PBE run on orthorhombic NaNiVO4 [Cmcm, No. 63] finished: formation energy = -1.9 eV/atom
PET-OMat-S (machine-learned potential) run on monoclinic SnSi2GeO8 [C2, No. 5], +3.6% [010] uniaxial strain finished: volume = 17 Å³/atom
PBE run on Pd2GeSi [Pmn21], +2% uniaxial strain along [010] finished: longest distance from Si to its first shell of neighbours = 2.926 Å, mean transverse strain = -0.743 %
PBEsol run on rock salt lithium chloride [Fm-3m, No. 225] finished: static dielectric constant = 11; vs expt.: static permittivity = 11.05 (static)
PBE+D3(BJ) run on rhombohedral BiSbSeTe2 [R3m, No. 160] finished: formation energy = -0.2 eV/atom
PBE run on rutile SnO2 [P42/mnm], -1.2% biaxial strain in the (110) plane finished: energy relative to the unstrained cell = 5.849 meV/atom, mean in-plane stress, positive in tension = -5.996 GPa
PET-OMat-S (machine-learned potential) run on cubic Al2Ti [Fm-3m, No. 225] (remark: without LO-TO splitting) finished: highest zone-center phonon frequency = 324 cm-1
r²SCAN run on tetragonal Li5MoNAs2 [P4/mmm, No. 123] finished: bulk modulus = 76 GPa